Computed values

AgBGe4N4 (space group P-43m, No. 215)
functional: r²SCAN
remark: without LO-TO splitting
maximum zone-center phonon frequency (no LO-TO splitting): 1054 cm⁻¹

Pb4CdS2Se3 (space group R-3m)
functional: r²SCAN
elastic stiffness c13: 43.64 GPa
elastic stiffness c33: 83.61 GPa
elastic stiffness c44: 30.69 GPa
Poisson's ratio (Voigt–Reuss–Hill average): 0.315
longitudinal wave speed cL in a polycrystal: 3.420 km s⁻¹
transverse sound velocity vt of the polycrystalline aggregate: 1.776 km s⁻¹